Computed values

InGaZnO₄ glass, reaction In-O + H2 → In-H + H-O of one molecule with one In-O bond, at one 2.18 Å bond picked as typical, with the attacked In bonded to 5 O, and the leaving O to 1 Ga, 1 Zn and 1 In at angles of 114° and 126° to the bond, with the molecule beside it, before it reacts by r2SCAN+rVV10 (remark: a learned potential made the glass) => Bader effective charge of the In being attacked 1.91 e, QTAIM charge of the leaving O atom -1.28 e, Bader effective charge of the attacking H atom from the molecule -0.07 e, AIM charge on the hydrogen atom being transferred 0.05 e